{"formula": "trigonal LaAg3Sb2", "sg": "P-3m1", "case": "neutral antisite lanthanum on the silver sublattice (La_Ag) (6-fold site), supercell size: 36 atoms, reference: pure elements", "xc": "DFT-LDA", "remark": "doubtful: it includes the strain energy of another functional's geometry", "formation energy [eV]": -1.56}
{"formula": "monoclinic Pb2HgO2Cl2", "sg": "C2/m", "case": "(0 1 0) surface plane, 3.9 Å slab", "xc": "r2SCAN meta-GGA", "mean distance to the nearest neighbour [Å]": 2.293, "distance between the film's outermost nuclei [Å]": 2.046, "shortest distance between two atoms [Å]": 2.028}
{"formula": "SrAu3Ga", "sg": "P4/nmm", "xc": "SCAN", "remark": "doubtful: it includes the strain energy of another functional's geometry", "formation energy [eV/atom]": -0.71}
{"formula": "tetragonal Ti5ZnGa2", "sg": "I4/mmm", "xc": "HSE06 hybrid DFT", "density of states within about 0.2 eV of the Fermi level [states/eV per atom]": 0.593}
{"formula": "Ba3Zn4Si4", "sg": "C2/m", "case": "Cd substituting for Zn (4-fold site), 1 in 12", "xc": "DFT (PBEsol)", "density of states within about 0.4 eV of the Fermi level [states/eV per atom]": 0.355}
{"formula": "orthorhombic AuAgCu2", "sg": "Pmmm", "case": "neutral antisite copper on the silver sublattice (Cu_Ag), calculated in a cell of 32 atoms", "xc": "DFT (PBEsol)", "density of states within about 0.4 eV of the Fermi level [states/eV per atom]": 0.279}
{"formula": "tetragonal YBiSb4O8BrCl", "sg": "I4mm", "xc": "SevenNet-0 (machine-learned potential)", "formation energy [eV/atom]": -1.67}
{"formula": "monoclinic Y3Ag3Ga8", "sg": "C2/m", "xc": "DFT (PBEsol)", "density of states within about 0.4 eV of the Fermi level [states/eV per atom]": 0.292}
{"formula": "cubic AuSnSb", "sg": "P213", "case": "antimony-site sulfur (S_Sb), 1-in-8 replacement", "xc": "DFT (PBEsol)", "substitution energy [eV]": -0.12}
{"formula": "tetragonal VW2Cr3", "sg": "P4/mmm", "case": "(1 1 0) surface plane, 6.3 Å slab", "xc": "vdW-DF-cx", "density of states within about 0.2 eV of the Fermi level [states/eV per atom]": 1.239}
{"formula": "tetragonal GeScGaTe4", "sg": "I-4", "xc": "optB88-vdW", "remark": "doubtful: it includes the strain energy of another functional's geometry", "energy of mixing from GeSc2Te4 and GeGa2Te4 in the I-4 structure [meV/atom]": 11.49}
{"formula": "Pb2SeTe", "sg": "I41/amd", "case": "(110) surface, 8.9 Å film", "xc": "DFT-LDA", "ionization energy [eV]": 5.00}
{"formula": "cubic MgGa3", "sg": "Pm-3m", "xc": "DFT-LDA", "calculated band gap [eV]": 0.00}
{"formula": "monoclinic TaSnS4", "sg": "P21/m", "xc": "rVV10", "density of states within about 0.4 eV of the Fermi level [states/eV per atom]": 0.276}
{"formula": "MgSc2Ir", "case": "(110) slab, thickness ≈ 9 Å, indices referred to the ordered cell", "xc": "HSE06 hybrid DFT", "calculated band gap [eV]": 0.00}
{"formula": "tetragonal PtPdCuSn", "sg": "I-4m2", "case": "platinum-site gallium (Ga_Pt), 1-in-8 replacement", "xc": "r2SCAN meta-GGA", "density of states within about 0.4 eV of the Fermi level [states/eV per atom]": 0.378}
{"formula": "TaV5Si2", "sg": "P-4m2", "xc": "PET-OMat-S (machine-learned potential)", "shear modulus (Hill average) [GPa]": 81.62, "Young's modulus (Hill average) [GPa]": 212.0, "highest zone-centre vibration of the computed cell [cm⁻¹]": 349.0, "energy of mixing from V3Si and Ta3Si in the Pm-3n structure [meV/atom]": 36.34, "Poisson's ratio (Hill average)": 0.299, "longitudinal speed of sound in a polycrystal [km/s]": 6.176}
{"formula": "trigonal TiSi3C4", "sg": "P3m1", "case": "titanium-site tantalum (Ta_Ti) (site 2 of 2), 12.5% Ta substitution", "xc": "HSE06 hybrid DFT", "calculated widest gap near the Fermi level [eV]": 0.924, "calculated gap between filled and empty levels [eV]": 0.000, "net spin moment of the cell [μB]": 1, "largest spin moment on one atom [μB]": 0.152}
{"formula": "monoclinic Al2V2O7", "sg": "C2/c", "xc": "r2SCAN+D3(BJ)-ATM", "hole mass (harmonic mean over directions) [m_e]": 2.409, "largest spin moment on one atom [μB]": 0.830}
{"formula": "monoclinic H6AlO4I", "sg": "C2/c", "case": "aluminum-site germanium (Ge_Al), 1-in-4 replacement", "xc": "DFT (PBEsol)", "substitution energy [eV]": 5.77}
{"formula": "monoclinic FeSeO3F", "sg": "P21/c", "case": "neutral antisite selenium on the iron sublattice (Se_Fe), calculated in a cell of 48 atoms", "xc": "SOGGA11-X", "remark": "not the ground state; doubtful", "calculated widest gap near the Fermi level [eV]": 2.579}
{"formula": "hexagonal Ti2PtCuAl2", "sg": "P-6m2", "xc": "r2SCAN meta-GGA", "volume [Å³/atom]": 14.9}
{"formula": "Ga3AlP3Sb", "sg": "Pmm2", "case": "neutral Ga-on-Sb antisite, 32-atom cell", "xc": "PBEsol+D3", "remark": "doubtful: the moment doesn't fit the electron count, so bands are partly filled on this k-mesh", "net spin moment of the cell [μB]": 0.586, "largest spin moment on one atom [μB]": 0.052}
{"formula": "Zr4TiZn5", "sg": "P4/mmm", "xc": "PET-OMAD-S (machine-learned potential)", "formation energy [eV/atom]": -0.29}